Task: estimate the r²SCAN-D4//PBE0-D3(BJ) result for the gas-phase reaction GaCl2(NEt2) → GaCl2(NHEt) + C2H4 (remark: not checked against measurements).
Answer: HTS − H_reactants at 298 K, single step 274.4 kJ mol⁻¹

Task: estimate the ωB97M-V//ωB97X-D3(BJ) result for dissociative electron attachment to gas-phase Zr(O)H yielding ZrH⁻ + O (remark: not checked against measurements).
Answer: thermochemical threshold Eth(0 K) 7.11 eV

Q: What does r2SCAN give for Ru on Si's site in a stack of amorphous SiO2 between Ru(0001) electrodes with 1.1 more O per nm² (2.1 Å from the electrode's outer plane at interface 1, at a site bonded to 4 O, 10.5×10¹³ per cm²) (remark: one site in one model; includes another atom's leaving its site)?
A: The number of electrons the electrode gains from the defect, from Bader analysis is -0.89, the shortest bond length of the Ru atom, to O is 1.93 Å and the qB(Ru), the net Bader charge is 0.85 e.

Q: What does r²SCAN+rVV10 give for 1,2,4-triazole adsorbed on TiN(111), with a full layer of O in the places of the next N, and H on one O in three (coverage 1.08 per nm², intact) (remark: an idealized termination)?
A: The net charge of the adsorbed species by Bader partitioning is 0.04 e and the work function shift upon adsorption is 0.46 eV.